Computed values

Q: What does LAK give for Zn2SeTe (Pm) (Pm atomic arrangement with 44% mixed pairs) (remark: doubtful: it includes the strain energy of another functional's geometry)?
A: The relative energy taking the Pm atomic ordering with 56% unlike-species pairs as zero is 6.957 meV atom⁻¹.